| Formula | Space group | System | Functional | Remark | E_surf [J/m^2] | measured |
|---|---|---|---|---|---|---|
| rhombohedral Au4In2Sb (gold indium antimonide) | R-3m, rhombohedral | (11-20) slab, 5.4 Å thick film | GGA-PBEsol | - | 0.65 | - |
| hexagonal AlAsC2Nb4 | P-6m2, hexagonal | (11-20) slab, 6.4 Å thick film | AM05 | doubtful: it includes the strain energy of another functional's geometry | 2.65 | - |
| triclinic Pb2AuI7 (lead gold iodide) | P-1, triclinic | (100) slab, 4.3 Å thick film | PBEsol+D3(BJ) | doubtful: it includes the strain energy of another functional's geometry | 0.28 | - |
| Ca2SiS4 | Fddd | (001) surface, 11.2 Å film | HSE06 | - | 0.39 | - |
| tetragonal BC3Sc3 | P4/mmm, tetragonal | (110) slab, 9.3 Å thick film | HSE06 | doubtful: it includes the strain energy of another functional's geometry | 1.20 | - |
| trigonal Al4AsP3 | P3m1, trigonal | (11-20) slab, 3.9 Å thick film | PET-OMat-S+D3(BJ) (machine-learned potential) | - | 0.89 | - |
| Cs2CaI4 | I4/mmm | (100) surface, 6.0 Å film | SevenNet-0 (machine-learned potential) | - | 0.04 | - |
| trigonal intermetallic Ni2AgIn2 | P-3m1, trigonal | (0001) slab, 10.4 Å thick film | r²SCAN | - | 1.14 | - |
| monoclinic intermetallic TiAg2Cu3Al4 | Cm, monoclinic | (010) slab, 6.2 Å thick film | r2SCAN+D3(BJ)-ATM | - | 1.37 | - |
| Mg2ZrRh | I4/mmm | (100) surface, 10.7 Å film | r2SCAN+SOC | doubtful: it includes the strain energy of another functional's geometry | 1.30 | - |
| tetragonal Zr5Te4 (zirconium telluride) | I4/m, tetragonal | (001) slab, 3.8 Å thick film | r2SCAN+SOC | doubtful: it includes the strain energy of another functional's geometry | 1.08 | - |
| trigonal MgCd2Zn3S6 (magnesium cadmium zinc sulfide) | P31m, trigonal | (10-10) slab, 5.9 Å thick film | HSE06 | - | 0.40 | - |
| Hf2ZrTiN4 | R-3m | (11-20) surface, 6.3 Å film | r2SCAN+rVV10 | - | 3.20 | - |
| cubic MgAgP (magnesium silver phosphide) | F-43m, cubic | (110) slab, 8.6 Å thick film | HSE12s | doubtful: it includes the strain energy of another functional's geometry | 0.70 | - |
| SrZnO2 | Pna21 | (100) surface, 9.4 Å film | HISS | doubtful: it includes the strain energy of another functional's geometry | 0.76 | - |
| cubic intermetallic WMo | Fd-3m, cubic | (111) slab, 14.5 Å thick film | r²SCAN | - | 3.68 | - |
| rhombohedral La2BiTe (lanthanum bismuth telluride) | R-3m, rhombohedral | (11-20) slab, 4.6 Å thick film | r2SCAN+D4 | - | 0.87 | - |
| tetragonal intermetallic CoPt4 | I4/m, tetragonal | (110) slab, 8.6 Å thick film | r²SCAN | doubtful: it includes the strain energy of another functional's geometry | 2.23 | - |
| Sr2AlO4 | I4/mmm | (001) surface, 18.7 Å film | r²SCAN | - | 0.67 | - |
| tetragonal intermetallic LaScTiIr2 | I-4m2, tetragonal | (100) slab, 6.4 Å thick film | GGA-PBEsol | - | 1.56 | - |
| orthorhombic ZnSe (zinc selenide) | Pmmn, orthorhombic | (010) slab, 18.4 Å thick film | r²SCAN | - | 0.23 | ZnSe (F-43m): surface energy 0.6 J/m² ((110) face, fracture energy, fracture experiments) |
| tetragonal O4SeSr | I41/a, tetragonal | (001) slab, 12.1 Å thick film | LDA | doubtful: it includes the strain energy of another functional's geometry | 0.68 | - |
| tetragonal intermetallic Pt2NiAg | P4/mmm, tetragonal | (110) slab, 5.8 Å thick film | optPBE-vdW | doubtful: it includes the strain energy of another functional's geometry | 1.76 | - |
| Sc3As2S | Immm | (001) surface, 11.3 Å film | r2SCAN+rVV10 | - | 1.72 | - |